With HSE, we obtain for Mn$_6$(PO$_4$)$_4$·H$_2$O (Cc) a calculated energy band gap of 4.70 eV.
With r²SCAN, we obtain for Al3 Fe1 Zr2 (R$\bar{3}$m) a calculated energy band gap of 0.00 eV.
With HSE, we obtain for Lu1 P1 S4 (P$\bar{1}$) a calculated energy band gap of 3.04 eV.
Calculations on Co2F5 (P-1) with HSE yield a calculated energy band gap of 1.89 eV.
With r²SCAN, we obtain for Ge2 Pb1 Sr2 (Cmmm) a calculated energy band gap of 0.00 eV.
With r²SCAN, we obtain for Y6Sn2ON (Fm-3m) a calculated energy band gap of 0.00 eV.
With HSE, we obtain for Cs2Sc2Sb2O7 (P-3m1) a calculated energy band gap of 4.66 eV.
With r2SCAN+rVV10, we obtain for Ca1 In1 P1 (P3m1) a calculated energy band gap of 0.72 eV.
With HSE, we obtain for Nb1 Pb2 S6 Tl3 (C2/m) a calculated energy band gap of 1.16 eV.
With HSE, we obtain for NaCa2CeO4 (I4/mmm) a calculated energy band gap of 2.50 eV.
With HSE, we obtain for Mg3WO6 (Pa-3) a calculated energy band gap of 5.19 eV.
With r²SCAN, we obtain for Ba1 Ga1 Si1 (P$\bar{6}$m2) a calculated energy band gap of 0.00 eV.
Calculations on La2 Pa2 Se7 (Imm2) with HSE yield a calculated energy band gap of 0.64 eV.
With HSE, we obtain for CoSc7Br12 (R-3) a calculated energy band gap of 0.65 eV.
With HSE, we obtain for Br2 Cs1 F1 Hg1 (P2$_1$/m) a calculated energy band gap of 3.21 eV.
With r²SCAN, we obtain for ordered W$_{0.5}$Mo$_{0.5}$Ru$_3$ (P$\bar{6}$m2) a calculated energy band gap of 0.00 eV.